(V_O + 2H) defect near the interface of orthorhombic HfO2(100) on an amorphous SiO2 layer, located 0.3 Å inside the orthorhombic HfO2 layer from interface 1 by HISS (remark: one site in one model; includes a wider rearrangement of the stack; not checked against measurements) => binding energy (positive if bound) relative to 2 free H atoms (charge +2 before and after) 5.06 eV, binding energy (positive if bound) relative to 2 free H atoms (charge +1 before and after) 4.91 eV